Computed values

crystal  symmetry  case  method  remark  result
monoclinic HfO2  P21/c  Al on Hf's site, charge +1, spin 1, about C1 symmetry, nucleus: O with 1 Al at 2.10 Å and 2 Hf at 2.25 to 2.36 Å, with the most spin  HSE06  a lower, rearranged state exists  isotropic hyperfine parameter a for ¹⁷O -27.1 MHz; b(¹⁷O) in A∥ = a + 2b -63.1 MHz; nuclear quadrupole coupling constant of ¹⁷O -13.9 MHz; electric field gradient asymmetry parameter 0.19; net spin within the atom's Voronoi cell 0.898 electrons; local s-channel spin population (PAW-sphere projection) 0.013 electrons
ZnO  -  N-vacancy pair (N_O–v_Zn), charge +1, spin 1, about C1 symmetry, nucleus: O with 4 Zn at 1.93 to 2.00 Å, 3.18 Å from the atom with the most spin  DD-PBE0 on HSE06 geometries  -  isotropic hyperfine parameter a for ¹⁷O -3.91 MHz; b(¹⁷O) in A∥ = a + 2b -1.47 MHz; nuclear quadrupole coupling constant of ¹⁷O -0.61 MHz; net spin within the atom's Voronoi cell 0.016 electrons
α-Al2O3  R-3c  Ge on Al's site next to interstitial H, charge -1, spin 1/2, about C3 symmetry, nucleus: O with 4 Al at 1.88 to 1.99 Å and 1 H at 2.05 Å, 3.1 Å from the atom with the most spin, mean of 3 alike  PBEsol on HSE06 geometries  -  isotropic hyperfine parameter a for ¹⁷O -7.29 MHz; b(¹⁷O) in A∥ = a + 2b -1.93 MHz; nuclear quadrupole coupling constant of ¹⁷O 2.49 MHz; net spin within the atom's Voronoi cell 0.011 electrons
ordered Hf0.5Zr0.5O2  Pc  N-for-O substitution (N_O), polar orthorhombic phase, Hf and Zr in alternate (001) planes, charge +2, spin 1/2, on the O site with 2 Hf and 1 Zr at a mean 2.11 Å, about C1 symmetry, nucleus: O with 1 N at 1.38 Å, 2 Hf at 2.21 to 2.29 Å and 1 Zr at 2.45 Å, 1.38 Å from the atom with the most spin  PBEsol on HSE06 geometries  -  isotropic hyperfine parameter a for ¹⁷O -5.07 MHz; b(¹⁷O) in A∥ = a + 2b -25.8 MHz; nuclear quadrupole coupling constant of ¹⁷O -10.3 MHz; net spin within the atom's Voronoi cell 0.152 electrons
monoclinic ZrO2  P21/c  As on Zr's site, charge -2, spin 1/2, about C1 symmetry, nucleus: O with 3 Zr at 2.05 to 2.16 Å, 2.91 Å from the atom with the most spin  DD-PBE0 on HSE06 geometries  this charge is never the stable one  isotropic hyperfine parameter a for ¹⁷O -11.5 MHz; b(¹⁷O) in A∥ = a + 2b -1.15 MHz; nuclear quadrupole coupling constant of ¹⁷O -0.87 MHz; net spin within the atom's Voronoi cell 0.014 electrons
HfSiO4  I41/amd  P on Si's site, charge -2, spin 1/2, about C1 symmetry, nucleus: O with 1 Si at 1.67 Å and 2 Hf at 2.10 to 2.12 Å, 2.72 Å from the atom with the most spin  r2SCAN on HSE06 geometries  this charge is never the stable one; in a test radical the isotropic part was over 25% off the all-electron value  isotropic hyperfine parameter a for ¹⁷O -17.1 MHz; b(¹⁷O) in A∥ = a + 2b -1.87 MHz
α-quartz SiO2  P3221  B on Si's site next to Ge on Si's site, charge +1, spin 1, about C1 symmetry, nucleus: O with 2 Si at 1.59 to 1.63 Å, 2.6 Å from the atom with the most spin  HSE06  HSE06, which gave the structure, may spread the hole too far  isotropic hyperfine parameter a for ¹⁷O -2.31 MHz; b(¹⁷O) in A∥ = a + 2b -4.64 MHz; nuclear quadrupole coupling constant of ¹⁷O -5.51 MHz; electric field gradient asymmetry parameter 0.36; net spin within the atom's Voronoi cell 0.050 electrons; local s-channel spin population (PAW-sphere projection) 0.001 electrons
cubic Y2O3  -  N-for-O substitution (N_O), charge +2, spin 1/2, about C1 symmetry, nucleus: O with 4 Y at 2.19 to 2.35 Å, 4.61 Å from the atom with the most spin  DD-PBE0 on HSE06 geometries  -  isotropic hyperfine parameter a for ¹⁷O -2.22 MHz; b(¹⁷O) in A∥ = a + 2b -1.12 MHz; nuclear quadrupole coupling constant of ¹⁷O -0.85 MHz; net spin within the atom's Voronoi cell 0.006 electrons
InGaZnO4  P2/m  W-vacancy pair (W_In–v_Ga), Ga and Zn ordered in rows, charge +1, spin 1/2, on the In site with 6 O at a mean 2.19 Å, about C1 symmetry, nucleus: O with 2 Ga at 1.90 to 1.91 Å and 1 Zn at 2.00 Å, 2.61 Å from the atom with the most spin  PBEsol on HSE06 geometries  not fully relaxed  isotropic hyperfine parameter a for ¹⁷O -1.95 MHz; b(¹⁷O) in A∥ = a + 2b -7.89 MHz; nuclear quadrupole coupling constant of ¹⁷O 4.34 MHz; net spin within the atom's Voronoi cell 0.046 electrons
bixbyite In2O3  Ia-3  missing In atom (v_In), charge 0, spin 1/2, on the In site with 6 O at a mean 2.19 Å, about C2 symmetry, nucleus: O with 1 O at 1.31 Å and 1 In at 2.47 Å, with the most spin, mean of 2 alike  HSE06  -  isotropic hyperfine parameter a for ¹⁷O -48.8 MHz; b(¹⁷O) in A∥ = a + 2b -84.0 MHz; net spin within the atom's Voronoi cell 0.480 electrons; local s-channel spin population (PAW-sphere projection) 0.009 electrons; spin-up minus spin-down p occupation in the atom's PAW sphere 0.399 electrons
4H-SiC  P6_3mc  Al-O pair (Al_Si–O_i), 4H polytype, charge 0, spin 1/2, on the quasi-cubic site of Si, about Cs symmetry, nucleus: O with 1 C at 1.37 Å, 1 Si at 1.67 Å and 1 Al at 1.86 Å, part of the defect, 1.37 Å from the atom with the most spin  r2SCAN on HSE06 geometries  in a test radical the isotropic part was over 25% off the all-electron value  isotropic hyperfine parameter a for ¹⁷O -28.6 MHz; b(¹⁷O) in A∥ = a + 2b -14.2 MHz
rutile TiO2  P4_2/mnm  Cu-for-Ti substitution (Cu_Ti), charge -2, spin 1/2, about C2h symmetry, nucleus: O with 2 Ti at 1.82 to 1.91 Å and 1 Cu at 2.10 Å, 2.1 Å from the atom with the most spin, mean of 2 alike  DD-PBE0 on HSE06 geometries  -  isotropic hyperfine parameter a for ¹⁷O -17.8 MHz; b(¹⁷O) in A∥ = a + 2b -8.05 MHz; nuclear quadrupole coupling constant of ¹⁷O -1.86 MHz; net spin within the atom's Voronoi cell 0.044 electrons